DFT results

We ran r2SCAN+rVV10 on the reaction BCl3 → BCl2* + Cl* (dissociative adsorption) on W(110) clean surface (in-plane supercell area 1.13 nm²) and found that its d(B–Cl) at the TS (bond cleaved) is 2.22 angstrom and its lower bound on the TS imaginary frequency is 273 1/cm.